First-principles data

α-Bi2O3 (+1.5% biaxial strain parallel to (010)) was studied in CHGNet 0.3.0+D3(BJ) (machine-learned potential) (remark: doubtful: it relaxed to a cell whose proportions differ from the given one's by over 8%), where its strain-induced change in total energy equals 2.160 meV atom⁻¹ and its ⟨σ_∥⟩ (tension positive) equals 1.442 GPa.

Within HSE06@PBE, Ba2HgZnO4 (P2, monoclinic) is found to have a calculated E_g (direct) of 3.001 eV.

LiAlS2 (P3m1) (-1.5% biaxial strain in the (0001) plane) was studied in GGA-PBEsol, where its a-axis length equals 3.697 Å, its c-axis length equals 6.463 Å, its volumetric mass density equals 2.128 g/cm³, its mean nearest-neighbour (NN) spacing equals 2.219 Å, its shortest S–neighbor distance in the first coordination shell equals 2.124 Å and its maximum first-shell bond length around sulfur equals 2.567 Å.

Rb2Pd3Se4 (Fddd, orthorhombic) was studied in PET-OMat-S+D3(BJ) (machine-learned potential), where its cell volume per atom equals 26.2 Å^3/atom.